Calculated properties

AlAs, nickel incorporated on the aluminum sublattice, lowest-energy structure taken separately for each charge | hybrid DFT (HSE06) (remark: not checked against measurements) | principal value of the isotropic elastic dipole tensor, P, for q = 0 (positive = expansive) -2.4 eV